First-principles data

Formula  Symmetry  System  Theory  Remark  Result
AuSn3Sb  P2_1/c  -  PBEsol+D3(BJ)  -  density of electronic states g(E) within roughly 0.4 eV on either side of the Fermi level 0.409 states/eV per atom
BaAl2Po4  I422  -  r²SCAN  -  stiffness matrix element C33 53.79 GPa; stiffness matrix element C44 16.70 GPa; Poisson's ratio from the Hill-averaged bulk and shear moduli 0.252; speed of sound (longitudinal, polycrystalline) 2.536 km/s; transverse wave speed cT in a polycrystalline solid 1.460 km/s; elastic Debye temperature θD 142.8 K
beta-Y2Si2O7  -  Mo incorporated on the Si sublattice (MoSi), site fraction 1/6  PBEsol  doubtful  calculated widest gap in the density of states around EF 3.131 eV
V2Ir3Pt3  P-6m2  neutral Ir-on-V antisite (site 2 of 2), 24-atom cell  r²SCAN  -  density of electronic states g(E) within roughly 0.4 eV on either side of the Fermi level 0.956 states/eV per atom
Co2Ni5RuGe2Si6  P1  -  PBEsol  -  ρ_calc 7.438 g cm⁻³; mean nearest-neighbour distance 2.335 Å; length of lattice vector a 6.376 Å; b 6.379 Å; unit cell dimension c 6.387 Å; average nearest-neighbor distance around Ni (CN = 13) 2.582 Å
L12 TaRh3  -  Sb incorporated on the Rh sublattice (SbRh), site fraction 1/24  PBEsol  -  substitution energy E_sub 0.6 eV
SrV2O6  C2/c  (001) face, thickness t = 8.4 Å  vdW-DF2  -  ionization energy 7.0 eV
In3P2As  P6_3mc  -  r²SCAN  -  me* 0.05 m0
BaAg2BiAs  P4/nmm  -  HSE03  -  density of electronic states g(E) within roughly 0.4 eV on either side of the Fermi level 0.225 states/eV per atom
NaLiO2  P63/mmc  -  HSE06  -  calculated lowest direct bandgap 3.762 eV; hole effective mass (harmonic mean over directions) 1.637 m0
Mg2Ru2P  P4/mbm  (100) surface, 9.0 Å film  PET-OMAD-S (machine-learned potential)  -  surface formation energy 2.0 J m⁻²
MoPd3  I4/mmm  (100) face, thickness t = 7.7 Å  LDA  -  density of electronic states g(E) within roughly 0.2 eV on either side of the Fermi level 1.042 states/eV per atom
TaNbCrRu  -  (110) film, about 11 Å thick, with Mn for the outermost Cr  r²SCAN-L  doubtful  density of electronic states g(E) within roughly 0.2 eV on either side of the Fermi level 0.760 states/eV per atom
YInSnBr6  P312  (11-20) face, thickness t = 14.8 Å  SOGGA  -  calculated energy band gap 2.7 eV
PbSnS2  Pmmn  (100) face, thickness t = 4.1 Å  HSE06  doubtful: it includes the strain energy of another functional's geometry  surface formation energy 0.1 J m⁻²
SrAgIn2  Cmcm  neutral In-on-Sr antisite, 32-atom cell, from the pure elements  r²SCAN  -  defect formation enthalpy ΔHf 1.7 eV
La2Rh  R-3m  (11-20) surface, 4.2 Å film  r²SCAN+SOC  -  calculated energy band gap 0.0 eV
Ca2Hf3O8  C2/m  (100) surface, 15.7 Å film  PBEsol  -  surface formation energy 0.8 J m⁻²
NbRuGe  P-6m2  -  PET-MAD-S 1.6 (machine-learned potential)  -  formation enthalpy -0.4 eV per atom
HfZr6In  P4/mmm  -  PBEsol  -  density of electronic states g(E) within roughly 0.4 eV on either side of the Fermi level 1.188 states/eV per atom
CaCo2P2  P3_221  Rh incorporated on the Co sublattice (RhCo) (site 2 of 2), site fraction 1/12  MACE-MPA-0 (machine-learned potential)  -  substitution energy E_sub -0.3 eV
Ta2NbWC3  R3m  Ti substituting for Nb, 1 in 4  r²SCAN  -  density of electronic states g(E) within roughly 0.4 eV on either side of the Fermi level 0.363 states/eV per atom
Mg5Pd6Sn  P2/m  -  WC  -  density of electronic states g(E) within roughly 0.4 eV on either side of the Fermi level 0.379 states/eV per atom
YAuAgIn  -  (110) film, about 10 Å thick, with palladium in place of the outermost silver  PBEsol  -  mean nearest-neighbour distance 2.864 Å; vertical distance between the top and bottom atoms 7.535 Å; minimum distance d_min from a substitution site to any atom in the rest of the slab 2.764 Å
Mg2SiO4  Cmc2_1  Cr incorporated on the Si sublattice (CrSi), site fraction 1/6  HSE06  -  substitution energy E_sub 2.5 eV
FeCo3Ga2  P4/mmm  (101) face, thickness t = 5.4 Å  HISS  -  density of electronic states g(E) within roughly 0.2 eV on either side of the Fermi level 0.245 states/eV per atom; spin polarisation of the electronic states near the Fermi level 22.96 %; highest spin magnetic moment among all atomic sites 3.317 μ_B
Sr2Bi2O2Se3  C2/m  -  HSE06  -  calculated lowest direct bandgap 1.751 eV
Ni17Si  P-6m2  pair in the far arrangement  PBEsol  -  length of lattice vector a 7.338 Å; unit cell dimension c 8.022 Å; shortest Si···Si pair distance d_min 4.011 Å
HfPt2O6  P-31m  -  r²SCAN+D3(BJ)  -  V/N 11 A^3/atom
AgInGeO4  I-4  (100) surface, 10.8 Å film  HSE06  -  calculated energy band gap 2.3 eV
NiAu4Sn10  R-3m  (10-11) face, thickness t = 7.9 Å  r²SCAN  -  WF 4.4 eV
MgV2O4  I41/amd  Li substituting for V, 1 in 8  r²SCAN  -  length of lattice vector a 5.859 Å; unit cell dimension c 8.497 Å; mean dopant-site bond length (CN = 6) 2.104 Å; ΔV_atom/V_atom -0.778 %